Calculated properties

Within WC, AlAgZn in P-6m2 is found to have a theoretical band gap of 0.00 eV.
Within r2SCAN, Tl2Au2Se3S in Amm2 (+1.2% uniaxial strain along [010]) (remark: without LO-TO splitting) is found to have a highest zone-center phonon of 306 cm-1.
Within AM05, Mn3FeB4 in Pm is found to have a density of states within about 0.4 eV of the Fermi level of 0.547 states/eV per atom, a spin polarisation near the Fermi level of -13.25 % and a largest spin moment on one atom of 1.967 μB.
Within PET-OMat-S (machine-learned potential), MoCoRh5Pb in Pmmm (remark: without LO-TO splitting) is found to have a highest zone-center phonon of 229 cm-1.
Within HSE06, FrOsF6 in R-3m ((10-10) in-plane biaxial strain of -2%) is found to have a magnetic moment of 0.38 μB/atom.
Within TM, Ge4S6SeTe in R3m (remark: doubtful: it includes the strain energy of another functional's geometry) is found to have a formation energy of -0.24 eV/atom.
Within LDA, B2 MnZn in Pm-3m is found to have a theoretical band gap of 0.00 eV.
Within PBEsol, MgAuZn2 in I4/mmm is found to have an elastic constant C13 of 79.52 GPa, an elastic constant C33 of 118.7 GPa, an elastic constant C44 of 49.81 GPa, a Drude plasma energy (mean over directions) of 6.795 eV, a Drude plasma energy (in the basal plane) of 7.315 eV and a Drude plasma energy (along c) of 5.614 eV.
Zr3O in R-3c was studied in PBEsol (remark: doubtful), where its resistivity at 300 K equals 56.9 μΩ cm.
Within PBEsol+SOC, NaRhF6 in R-3 (-2.4% biaxial strain in the (0001) plane) is found to have a theoretical band gap of 0.00 eV.
Cs3KH4 in Cmmm was studied in OFR2, where its volume equals 28.5 Å³/atom.
Within r2SCAN+D3(BJ), Ge3S5Se in Cm is found to have a lowest optical phonon at the zone centre (negative if imaginary) of 75.42 cm⁻¹.